With r2SCAN molecular dynamics, we obtain for the recoil ejection of HfCl from the surface of (1̄11) facet of monoclinic HfO₂, bare before replacement of O by 2 Cl at 3.1 nm⁻² (E_kick = 25.31 eV away from the surface along its normal, on HfCl as a whole incl. bridging ligands, single run, 4 Hf-O, 1 Hf-Cl and 1 Cl-Hf anchoring bonds, Hf 2.33 Å below the topmost atom, 1.31 nm² cell, 0 K, fragment tracked as kicked atoms with attached ligands, dissociated ones removed) a retarding force on the leaving fragment at 101.2 fs of 6.06 eV/Å, a retarding force on the leaving fragment at 127.43 fs of 0.09 eV/Å, a retarding force on the leaving fragment at 155.63 fs of 3.32 eV/Å, a retarding force on the leaving fragment at 195.96 fs of 1.58 eV/Å, a retarding force on the leaving fragment at 235.58 fs of -0.81 eV/Å and a retarding force on the leaving fragment at 284.21 fs of -0.55 eV/Å.